DFT results

When PdCrO₄ (I4₁md) is calculated with HSE, the net magnetic moment is 0.3 μB per atom.
We ran r²SCAN on PdAg4Zn5 (P4/mmm) and found that its density of states within about 0.2 eV of the Fermi level is 0.286 states/eV per atom.
When a neutral aluminum-on-indium antisite defect in La₆In₂Al (P31m) (supercell of 27 atoms) is calculated with r²SCAN, the density of states within about 0.4 eV of the Fermi level is 1.183 states/eV per atom.
When Ni substituting for Mg in MgAl2O4 (Cmcm) (1 in 6) is calculated with r²SCAN, the net spin moment of the cell is 2 μB and the largest spin moment on one atom is 1.651 μB.